HSEsol run on Cd8Mg8P32Sn15Ti [P-4, No. 81] finished: theoretical density = 4.15 g/cm^3